DFT results

Q: What does r2SCAN+D3(BJ) give for Vac_Ag^{0} (next to 9 Ag and 3 Cu) in Ag2 Al2 Cu3 in #160 (supercell of 28 atoms)?
A: The density of states within about 0.4 eV of the Fermi level is 0.295 states/eV per atom.

Task: estimate the r2SCAN meta-GGA result for Ag_Cu (site 2 of 2) in Cu2 I3 in #9 (site fraction 1/12).
Answer: density of states within about 0.4 eV of the Fermi level 0.871 states/eV per atom

Task: estimate the GGA-PBEsol result for Ba2MgSn6 in P-3m1 (remark: without LO-TO splitting).
Answer: highest zone-center phonon 223 cm-1

Q: What does r2SCAN meta-GGA give for Cd2 Hg2 Mg1 Te5(010) in #44 (thickness t = 4.6 Å)?
A: The surface energy is 0.20 J/m2.

Q: What does PBEsol+DMFT give for O substituting for C (next to 3 Al and 3 Ti) in Al4Ti3C6 in R-3m (16.7% O)?
A: The largest lasting moment of a d shell in the paramagnet is 0.138 μB and the largest instantaneous moment of a d shell is 1.563 μB.

Task: estimate the GW (G0W0 from HSE06) result for Al1 Ga3 Se8 Zn2 in #166.
Answer: theoretical band gap 1.63 eV

Q: What does vdW-DF give for Cr4 Hf1 Mo1 in #216?
A: The density of states within about 0.4 eV of the Fermi level is 1.107 states/eV per atom.

Task: estimate the r2SCAN+D3(BJ)-ATM result for Cd substituting for Au in HfAuIn in F-43m (1 in 16) (remark: doubtful).
Answer: substitution energy 2.35 eV

Task: estimate the GGA-PBEsol result for Vac_Sc^{0} (next to 11 H) in F1 H11 Sc4 in #8 (supercell of 32 atoms).
Answer: density of states within about 0.4 eV of the Fermi level 0.090 states/eV per atom

Q: What does GGA-PBEsol give for the (100) surface of Au4InSnSb2 in I4/mmm (8.5 Å film) (remark: doubtful)?
A: The density of states within about 0.2 eV of the Fermi level is 0.445 states/eV per atom.

Task: estimate the GGA-PBEsol result for Fe_Al (site 3 of 5) in Al5 In1 N4 P2 in #8 (site fraction 1/15).
Answer: density of states within about 0.4 eV of the Fermi level 0.120 states/eV per atom, spin polarisation near the Fermi level -45.57 %, net spin moment of the cell 3.873 μB and largest spin moment on one atom 2.992 μB

Task: estimate the r2SCAN meta-GGA result for Ag5 Au1(10-10) in #189 (thickness t = 8.6 Å).
Answer: work function 4.15 eV

Q: What does HSE06 hybrid DFT give for Gd_Ti in ramsdellite-type titanium dioxide (site fraction 1/8) (remark: doubtful: it includes the strain energy of another functional's geometry)?
A: The substitution energy is 3.54 eV.

Q: What does r2SCAN meta-GGA give for Si_Al (site 2 of 3) in Al6 Ga2 Sr1 in #123 (site fraction 1/24)?
A: The density of states within about 0.4 eV of the Fermi level is 0.409 states/eV per atom.

Q: What does DFT-LDA give for the (100) surface of Ag2SiS3 in Cmc21 (17.1 Å film) (remark: doubtful: it includes the strain energy of another functional's geometry)?
A: The surface energy is 0.22 J/m2.

Task: estimate the vdW-DF2 result for Pb4 S5 Se2 Sn4 Te1 in #71 (remark: doubtful: it includes the strain energy of another functional's geometry).
Answer: energy of mixing from Pb2Sn2SeTe3 and Pb2Sn2SeS3 in the Cmmm structure 21.72 meV/atom